PBEsol run on BNO4 (I-4) finished: volume = 8.0 Å³/atom